Calculated properties

Within r²SCAN, monoclinic La3Ni2Ga3 (space group C2/m, No. 12) is found to have a bare conduction-electron plasma energy Ep of 2.30 eV, a minimum Drude plasma frequency over polarization directions of 2.16 eV, a lowest plasmon energy ħω_pl of 12.68 eV, a plasmonic quality factor −ε1/ε2 at 633 nm of 0.12, a solar absorptance of an opaque sample of 41 % and a T_vis of a 10 nm film of 23 %.
tetragonal AgGeBO4 (space group I-4, No. 82) was studied in r²SCAN, where its elastic constant C11 equals 200 GPa, its elastic constant C12 equals 81.1 GPa, its elastic constant C13 equals 102 GPa, its elastic constant C33 equals 162 GPa, its elastic constant C44 equals 34.9 GPa and its elastic constant C66 equals 49.5 GPa.
Within r²SCAN+rVV10 shifted to the HSE06 gap, rhombohedral Y2GeBr2 (space group R-3m, No. 166) is found to have a n(0) of 3.27, an ion-clamped dielectric constant of 10.7, a real refractive index (589 nm) of 2.54, a birefringence in the long-wavelength limit of 0.879, a double refraction for 589 nm light of 0.763 and a direct absorption edge (α = 1 μm⁻¹) of 1.03 eV.
Within r²SCAN, monoclinic MnIr2Te6 (space group C2/m, No. 12) is found to have a NN Ir–Te separation of 2.64 Å and a NN Mn–Te separation of 2.69 Å.
Within r²SCAN+U, triclinic Mg2CrTa2O8 (space group P-1, No. 2) is found to have a highest spin moment in any atom-centred sphere of 3.07 μB.
Within r²SCAN+rVV10, monoclinic Ba2ZnSbN (space group P21/m, No. 11) is found to have a Ba 5p orbital occupancy per atom of 6.0, an occupied Ba 5p band centre relative to the VBM of -13.22 eV, a Zn 3d orbital occupancy per atom of 9.9, an occupied Zn 3d band centre relative to the VBM of -7.14 eV, a Sb 5s orbital occupancy per atom of 1.8 and an occupied Sb 5s band centre relative to the VBM of -8.95 eV.
monoclinic Y2I3 (space group C2/m, No. 12) was studied in r²SCAN+rVV10, where its mean Bader charge on yttrium atoms equals 1.09 e and its mean Bader charge on iodine atoms equals -0.72 e.
Within r²SCAN, monoclinic NaCuTiTeSe2 (space group P21/m, No. 11) is found to have a density of states at the Fermi level of 0.18 per eV per atom.